Computed values

Task: estimate the r²SCAN result for the 193Ir Mössbauer effect in tetragonal intermetallic ScNiIr$_{2}$ in P4/mmm.
Answer: δ(Ir) relative to metallic Ir 0.99 mm/s

Task: estimate the r²SCAN result for the 193Ir Mössbauer effect in orthorhombic intermetallic Ca$_{2}$Ir$_{2}$Al in Immm.
Answer: δ(Ir) relative to metallic Ir 1.50 mm/s

Task: estimate the r²SCAN result for the 193Ir Mössbauer effect in cubic intermetallic ScCoIrAl in F$\bar{4}$3m.
Answer: δ(Ir) relative to metallic Ir 0.83 mm/s

Task: estimate the r²SCAN result for the 193Ir Mössbauer effect in orthorhombic intermetallic Ti$_{3}$WIr$_{2}$ in Cmmm.
Answer: δ(Ir) relative to metallic Ir 1.32 mm/s

Task: estimate the r²SCAN result for the 193Ir Mössbauer effect in orthorhombic intermetallic Nb$_{3}$Ru$_{2}$Ir in Cmmm.
Answer: δ(Ir) relative to metallic Ir 1.21 mm/s

Q: What does r²SCAN give for the 193Ir Mössbauer spectrum of Sc4IrPd2Zn in R-3m?
A: The δ(Ir) relative to metallic Ir is 2.01 mm/s.

Q: What does r²SCAN give for the 193Ir Mössbauer effect in monoclinic intermetallic Rh$_{6}$Ir$_{2}$Zn in C2/m?
A: The δ(Ir) relative to metallic Ir is 0.52 mm/s.

Task: estimate the r²SCAN result for the 193Ir Mössbauer effect in orthorhombic intermetallic Sr$_{4}$IrGa$_{3}$ in Pmm2.
Answer: δ(Ir) relative to metallic Ir 1.37 mm/s

Q: What does r²SCAN give for the 193Ir Mössbauer effect in tetragonal intermetallic Hf$_{2}$FeIr in P4/mmm?
A: The δ(Ir) relative to metallic Ir is 1.38 mm/s.

Task: estimate the r²SCAN result for the 193Ir Mössbauer effect in monoclinic intermetallic La$_{8}$Rh$_{3}$Ir in Cm.
Answer: δ(Ir) relative to metallic Ir 3.22 mm/s

Q: What does r²SCAN give for the 193Ir Mössbauer effect in monoclinic intermetallic Ni$_{5}$IrGa$_{6}$ in C2/m?
A: The δ(Ir) relative to metallic Ir is -0.59 mm/s.

Task: estimate the r²SCAN result for the 193Ir Mössbauer effect in orthorhombic intermetallic V$_{6}$FeIr in Amm2.
Answer: δ(Ir) relative to metallic Ir 2.34 mm/s

Task: estimate the r²SCAN result for the 193Ir Mössbauer effect in orthorhombic Hf$_{2}$RhIrGe$_{2}$ (hafnium rhodium iridium germanide) in Pmc2$_{1}$.
Answer: δ(Ir) relative to metallic Ir -0.12 mm/s

Task: estimate the r²SCAN result for the 193Ir Mössbauer effect in orthorhombic CaYIr$_{2}$Ge$_{4}$ (calcium yttrium iridium germanide) in Immm.
Answer: δ(Ir) relative to metallic Ir 0.27 mm/s

Q: What does r²SCAN give for the 193Ir Mössbauer effect in orthorhombic intermetallic TaVIrPt in Pmmm?
A: The δ(Ir) relative to metallic Ir is 0.89 mm/s.

Q: What does r²SCAN give for the 193Ir Mössbauer spectrum of CaIrSi2 in Cmcm?
A: The δ(Ir) relative to metallic Ir is 1.26 mm/s.